Computed values

formula; symmetry; method; remark; bulk modulus [GPa]; expt.
Li2SrCaMg2Si2N6; C2, monoclinic; PET-MAD-S 1.6 (machine-learned potential); -; 106; -
Y4Sc3; I4/mmm, tetragonal; DFT (PBEsol); -; 46; -
Sc2CuAl; P4/mmm, tetragonal; HSE06 hybrid DFT; -; 85; -
ScGeTe; P4/nmm, tetragonal; DFT (PBEsol); -; 74; -
manganese gallium oxide (MnGa2O4); C2/m, monoclinic; DFT (PBEsol); not the ground state; 158; -
Pb3SSe2; C2/c, monoclinic; DFT (PBEsol); -; 55; -
Mg3ZnCd6S2Te8; P1, triclinic; PET-MAD-S 1.6 (machine-learned potential); -; 41; -
ZrTiAg; P4/nmm, tetragonal; PET-OMat-S (machine-learned potential); -; 98; -
In3PAs2; I-4m2; DFT (PBEsol); -; 60; -
ferroelectric lithium metaniobate; R3c, rhombohedral; SevenNet-0+D3(BJ) (machine-learned potential); -; 104; bulk modulus = 117.38 GPa (trigonal, single crystal, 298 K, Hill average of single-crystal constants, adiabatic, ultrasonic pulse)
Zr4CuAs; P4/mcc, tetragonal; DFT (PBEsol); -; 127; -
Hf2ZrNbN4; R-3m; PET-OMat-S (machine-learned potential); -; 252; -